DFT results

Calculations on Ga2Nb2Y (I4/mmm) with r2SCAN yield a N_4d(EF) of Y in states/(eV·Y atom) of 0.60, a N_4d(EF) of Nb in states/(eV·Nb atom) of 1.63, a N_4s(EF) of Ga in states/(eV·Ga atom) of 0.056 and a N_4p(EF) of Ga in states/(eV·Ga atom) of 0.41. Calculations on Pd (R-3m) with r2SCAN yield a CIELAB lightness L* of 86, a CIE a* of 1, a CIELAB b* (+ yellow, − blue) of 1 and a CIELAB chroma C* of 1. Calculations on Ga4Ni2La3 (C2/m) with r2SCAN yield a mean atomic volume of 22 Å3/atom. With r2SCAN, we obtain for Cm2GeMoO8 (I-4) an energy above the convex hull of 0.0 meV per atom, a cohesive energy Ec of 6.09 eV atom⁻¹, a mass per unit volume of 8.54 g/cm3, a M_tot of 0.00 μB per formula unit and a formation energy per atom including spin-orbit coupling of -2.759 eV atom⁻¹. With r2SCAN+rVV10 shifted to the HSE06 gap, we obtain for C13H10BrN5O8 (P1) an absorption threshold for vertical transitions at α = 1 μm⁻¹ of 2.81 eV, a computed absorption threshold measured from the band-gap energy of 0.00 eV, an absorption threshold for vertical transitions at α = 10 μm⁻¹ of 2.83 eV, an α at 589 nm (direct transitions only) of 0.00 per μm and a limiting efficiency of a 0.5-micrometre-thick solar cell based on the direct absorption spectrum of 7.0 %. With r2SCAN, we obtain for La2CoIr3Ge4 (P-4m2) an average Bader charge of La of 1.63 e, an average Bader charge of Co of -0.06 e, an average Bader charge of Ir of -1.24 e and an average Bader charge of Ge of 0.13 e. With r2SCAN shifted to the HSE06 gap, we obtain for DyNaO2 (I41/amd) a n⊥c (λ = 589 nm) of 1.85 and an index of refraction along c at a wavelength of 589 nm of 1.88. With r2SCAN, we obtain for Pr5Ce3N8 (R-3m) a total magnetic moment without the Pr 4f contribution of 0.00 μB per formula unit.